EAM (force field) run on CoCu7 (space group P-6m2) finished: mean atomic volume = 12 Å³/atom
HSE06 run on Mn2IrO4 (space group P2/m) finished: maximum site-projected spin moment = 4.433 μB
PET-OMAD-S (machine-learned potential) run on Ta5Pt (space group C2/m) finished: K_0 = 206 GPa
r2SCAN run on ZrPdSi (space group Pnma), under 2 GPa finished: mean atomic volume = 16 Å³/atom
r2SCAN run on CoNiSi₂ (space group P2₁), +1.8% shear, axes [010] and [001] finished: mean density of states in a window of roughly ±0.2 eV centred on E_F = 0.389 states/eV per atom, ΔE vs. the undeformed cell = 1.163 meV per atom, shear component of the stress tensor = 1.908 GPa
PET-OMat-S (machine-learned potential) run on Au₅NiP (space group P4/mmm) finished: K_0 = 119 GPa
PBEsol run on Au₄GeSb₃ (space group Pm3̄m) (remark: without LO-TO splitting) finished: highest-frequency Γ mode without LO–TO splitting = 150 cm^-1
HSE06 run on Tm₂PdPtP₂ (space group P4̄m2) finished: net magnetic moment μ = 0.7 μB per atom